Simulation summary

| formula | symmetry | system | method | remark | formation energy [eV] |
|---|---|---|---|---|---|
| PdAg | P-6m2, #187 | neutral Ag-on-Pd antisite, 36-atom supercell, Pd-rich conditions | r2SCAN+SOC | - | 0.1 |
| HfAs | R3m, #160 | neutral native Hf interstitial, 28-atom supercell, Hf-rich conditions | PBEsol | - | 3.9 |
| BaAgI3 | C2/m | neutral Ba vacancy, 30-atom cell, from the pure elements | WC | doubtful: it includes the strain energy of another functional's geometry | 6.9 |
| L12 MnPd3 | Pm-3m | neutral Pd-on-Mn antisite, 32-atom cell, Mn-rich | PET-OMat-S (machine-learned potential) | - | 1.3 |
| Pd8AuSn6 | R-3, #148 | neutral Pd vacancy defect (8-fold site), 30-atom supercell, referenced to the pure elements | LDA | doubtful: it includes the strain energy of another functional's geometry | 1.3 |
| Y2PtCu4Ga3 | P-4m2, #115 | neutral Ga-on-Y antisite, 30-atom supercell, referenced to the pure elements | PET-OMAD-S (machine-learned potential) | - | 2.6 |
| Sr2Al7Si | P-4m2, #115 | neutral Al vacancy defect (site 4 of 5), 40-atom supercell, referenced to the pure elements | rMS-RPBEl | doubtful: it includes the strain energy of another functional's geometry | 0.4 |
| Zr2S3 | P-31c, #163 | neutral native Zr interstitial, 40-atom supercell, Zr-rich conditions | MS0 | doubtful: it includes the strain energy of another functional's geometry | -0.4 |
| TiIrSi | Pnma, #62 | neutral Ti-on-Ir antisite, 24-atom supercell, referenced to the pure elements | mBEEF | doubtful: it includes the strain energy of another functional's geometry | 1.5 |
| SrCr2As2 | I4/mmm | neutral As vacancy, 25-atom cell, from the pure elements | r²SCAN | not the ground state; doubtful: it includes the strain energy of another functional's geometry | 3.9 |
| TiRh2Si | I4/mmm, #139 | neutral Ti vacancy defect, 32-atom supercell, referenced to the pure elements | PET-MAD-S 1.6 (machine-learned potential) | - | 2.3 |
| Cs2HgF5 | P4/mmm, #123 | neutral F vacancy defect (5-fold site), 32-atom supercell, referenced to the pure elements | HSE06 | doubtful: it includes the strain energy of another functional's geometry | 0.5 |
| In7NP6 | Imm2, #44 | neutral In vacancy defect (site 3 of 4), 28-atom supercell, referenced to the pure elements | PET-OMat-S (machine-learned potential) | - | 4.3 |
| Mg3Rh3Ge | R-3m, #166 | neutral Ge vacancy defect, 28-atom supercell, referenced to the pure elements | HSE06 | doubtful: it includes the strain energy of another functional's geometry | 3.9 |
| Cr3GaTiSe8 | R3m, #160 | neutral Se vacancy defect (next to 3 Cr), 26-atom supercell, referenced to the pure elements | r2SCAN+rVV10 | doubtful: it includes the strain energy of another functional's geometry | 2.6 |
| Sc4PdNi2Cu | R-3m, #166 | neutral Pd vacancy defect, 32-atom supercell, referenced to the pure elements | PBEsol | - | 2.2 |